DFT-r2SCAN predicts that Cu2AsPO7 in Cm has a distance to the next valence band of its spin of 0.21 eV.
r2SCAN+rVV10 gives CaSn2GeTe4 in P2/m a mean Bader charge (Ca) of 1.43 e, a mean Bader charge (Sn) of 0.74 e, a mean Bader charge (Ge) of 0.48 e and a mean Bader charge (Te) of -0.85 e.
DFT-r2SCAN gives Sc5Ga2Sb2 in Cmce a formation energy of -0.90 eV/atom.
DFT-r2SCAN predicts that Sc6AsTe3Se2 in C2/m has a states at the Fermi level per eV per atom of its element (Sc 3d) of 0.87, a states at the Fermi level per eV per atom of its element (As 4s) of 0.004, a states at the Fermi level per eV per atom of its element (As 4p) of 0.031, a states at the Fermi level per eV per atom of its element (Te 5s) of 0.004, a states at the Fermi level per eV per atom of its element (Te 5p) of 0.065 and a states at the Fermi level per eV per atom of its element (Se 4p) of 0.033.